First-principles data

Compound, Space group, Case, Method, Remark, Result
B19 WIr, Pmma, "(001) surface, 14.6 Å film", optB86b-vdW, -, work function 5.31 eV
Cu2 Ge1 Se3(010), "Cc, monoclinic", 6.0 Å film, PBEsol+D3(BJ), doubtful: it includes the strain energy of another functional's geometry, surface energy 0.70 J/m2